DFT results

Q: What does optB88-vdW//r²SCAN+rVV10 give for the reaction O-H* + MoOF4 → O-MoOF3* + HF at a full inhibitor layer of aniline (bound by aniline + OH* → C6H6N* + H2O; 4.5 per nm²) on a-Al2O3 with a surface OH coverage of 7.2 per nm² (1.11 nm² cell) (remark: not checked against measurements; from a constrained structure, not a true saddle; one patch of a glass that a learned potential made; the slab has a lower form; the true top may be higher)?
A: The transition-state level, with the zero of energy at the separated reactants is 1.51 eV, the energy barrier with respect to the adsorbed state is 2.05 eV and the change in transition-state energy on inhibition, inhibited minus uninhibited, most favourable site on each surface is 2.72 eV.

Task: estimate the r²SCAN+rVV10 result for the reaction Ru(tmm)(CO)3 → Ru(tmm)(CO)2* + CO* (Ru(tmm)(CO)3 = tricarbonyl(trimethylenemethane)ruthenium) at a full inhibitor layer of trichloro(propyl)silane (bound by Si(nPr)Cl3 → SiC3H7Cl* + 2 Cl*; 1.3 per nm²), less one molecule per cell, on bare Ru(0001) (1.57 nm² cell) (remark: not checked against measurements; the inhibitors move aside, over an unknown barrier).
Answer: transition-state level, with the zero of energy at the separated reactants -3.82 eV, change in transition-state energy on inhibition, inhibited minus uninhibited, most favourable site on each surface 0.11 eV and adsorbed-product state energy with respect to the isolated reactants -3.94 eV

Task: estimate the ωB97M-V//r²SCAN+rVV10 result for the reaction Mo(CO)6 → Mo(CO)5* + CO at a full inhibitor layer of trimethoxy(phenyl)silane (bound by SiPh(OMe)3 + H* → SiC8H11O2* + CH4O; 2.1 per nm²) on a-SiO2 with a surface OH coverage of 4.1 per nm² (1.45 nm² cell) (remark: not checked against measurements; from a constrained structure, not a true saddle; one patch of a glass that a learned potential made; the slab has a lower form).
Answer: transition-state level, with the zero of energy at the separated reactants 0.98 eV, energy barrier with respect to the adsorbed state 1.64 eV and change in transition-state energy on inhibition, inhibited minus uninhibited, most favourable site on each surface 0.77 eV

Q: What does rev-vdW-DF2//r²SCAN+rVV10 give for the reaction O-[C4H12NSi]* + Hf(MeCp)2Me(OMe) → O-Hf(MeCp)2(OMe)* + [C4H12NSi]Me (Hf(MeCp)2Me(OMe) = methoxo(methyl)bis(methylcyclopentadienyl)hafnium) at a full inhibitor layer of bis(dimethylamino)dimethylsilane (bound by SiMe2(NMe2)2 + H* → SiC4H12N* + C2H7N; 1.7 per nm²), less one molecule per cell, on a-HfO2 with a surface OH coverage of 6.7 per nm² (1.19 nm² cell) (remark: not checked against measurements; an unconfirmed saddle; one patch of a glass that a learned potential made; other bonds change too)?
A: The transition-state level, with the zero of energy at the separated reactants is 1.74 eV and the energy barrier with respect to the adsorbed state is 2.97 eV.

Task: estimate the optB88-vdW//r²SCAN+rVV10 result for the reaction Ru(EtCp)2 → Ru(EtCp)* + EtCp* (Ru(EtCp)2 = bis(ethylcyclopentadienyl)ruthenium) at a full inhibitor layer of pyridine (bound by pyridine → C5H4N* + ½ H2; 4.7 per nm²) on Cu (111), bare (1.48 nm² cell) (remark: not checked against measurements; a surface atom is drawn up, over an unknown barrier; from a constrained structure, not a true saddle).
Answer: transition-state level, with the zero of energy at the separated reactants 3.25 eV, energy barrier with respect to the adsorbed state 4.01 eV and change in transition-state energy on inhibition, inhibited minus uninhibited, most favourable site on each surface 3.48 eV

Task: estimate the optB88-vdW//r²SCAN+rVV10 result for the reaction [C4H9S]* + MoCl5 → Cl* + [C4H9S]MoCl4 at a full inhibitor layer of butanethiol (bound by BuSH + OH* → C4H9S* + H2O; 4.1 per nm²) on native oxide of molybdenum, modeled as amorphous MoO3 with 4.1 OH per nm² (1.46 nm² cell) (remark: not checked against measurements; a lower path may exist; from a constrained structure, not a true saddle; one patch of a glass that a learned potential made).
Answer: transition-state level, with the zero of energy at the separated reactants 0.40 eV and energy barrier with respect to the adsorbed state 1.37 eV

Q: What does HSE06-D3(BJ)//r²SCAN+rVV10 give for the reaction Ru(dmbd)(CO)3 → Ru(dmbd)(CO)2* + CO (Ru(dmbd)(CO)3 = tricarbonyl(2,3-dimethylbutadiene)ruthenium) at a full inhibitor layer of acetic acid (bound by AcOH + NH2* → C2H3O2* + NH3; 4.3 per nm²), less one molecule per cell, on a-Si3N4 surface bearing 4.3 NH2 groups and 4.3 NH groups per nm² (1.16 nm² cell) (remark: not checked against measurements; an unconfirmed saddle; its edge-sharing tetrahedra may be unusually reactive; one patch of a glass that a learned potential made; the slab has a lower form)?
A: The transition-state level, with the zero of energy at the separated reactants is 1.37 eV, the energy barrier with respect to the adsorbed state is 2.20 eV and the change in transition-state energy on inhibition, inhibited minus uninhibited, most favourable site on each surface is 0.33 eV.

Q: What does r²SCAN+rVV10 give for the reaction O-[C5H13O2Si]* + Ru(EtCp)2 → O-Ru(EtCp)* + [C5H13O2Si]EtCp (Ru(EtCp)2 = bis(ethylcyclopentadienyl)ruthenium) at a full inhibitor layer of trimethoxy(propyl)silane (bound by Si(nPr)(OMe)3 + H* → SiC5H13O2* + CH4O; 1.6 per nm²), less one molecule per cell, on a-Ta2O5 with a surface OH coverage of 4.7 per nm² (1.27 nm² cell) (remark: not checked against measurements; from a constrained structure, not a true saddle; one patch of a glass that a learned potential made; the slab has a lower form)?
A: The transition-state level, with the zero of energy at the separated reactants is 4.27 eV and the energy barrier with respect to the adsorbed state is 5.44 eV.

Q: What does r²SCAN+rVV10 give for the reaction MoCl5 → MoCl4* + Cl* at a full inhibitor layer of methanesulfonic acid (bound by MeSO3H → CH3SO3* + ½ H2; 5.9 per nm²) on Mo (110), bare (1.54 nm² cell) (remark: not checked against measurements; the inhibitors move aside, over an unknown barrier)?
A: The transition-state level, with the zero of energy at the separated reactants is 1.27 eV and the adsorbed-product state energy with respect to the isolated reactants is -0.03 eV.

Task: estimate the optB88-vdW//r²SCAN+rVV10 result for the reaction [C4H7O]* + HfCl4 → Cl* + [C4H7O]HfCl3* at a full inhibitor layer of butanal (bound by butanal → C4H7O* + ½ H2; 5.6 per nm²), less one molecule per cell, on clean TiN(100) surface (1.78 nm² cell) (remark: not checked against measurements; from a constrained structure, not a true saddle; the top may be a constrained point on the way into the layer).
Answer: transition-state level, with the zero of energy at the separated reactants -0.39 eV

Q: What does r²SCAN+rVV10 give for the reaction HfCl4 → HfCl3* + Cl* at a full inhibitor layer of HCOOH (bound by HCOOH → CHO2* + ½ H2; 7.4 per nm²), less one molecule per cell, on W (110), bare (1.48 nm² cell) (remark: not checked against measurements)?
A: The transition-state level, with the zero of energy at the separated reactants is -0.86 eV, the energy barrier with respect to the adsorbed state is 1.10 eV, the change in transition-state energy on inhibition, inhibited minus uninhibited, most favourable site on each surface is 2.16 eV and the adsorbed-product state energy with respect to the isolated reactants is -0.94 eV.

Q: What does rev-vdW-DF2//r²SCAN+rVV10 give for the reaction [C4H9S]* + Ru(tmm)(CO)3 → [C4H9S]Ru(tmm)(CO)2* + CO (Ru(tmm)(CO)3 = tricarbonyl(trimethylenemethane)ruthenium) at a full inhibitor layer of butanethiol (bound by BuSH → C4H9S* + H*; 5.1 per nm²) on bare TiSi2 (C54) (001) (1.57 nm² cell) (remark: not checked against measurements; a structure isn't fully relaxed; from a constrained structure, not a true saddle; the slab has a lower form)?
A: The transition-state level, with the zero of energy at the separated reactants is 4.40 eV and the energy barrier with respect to the adsorbed state is 4.73 eV.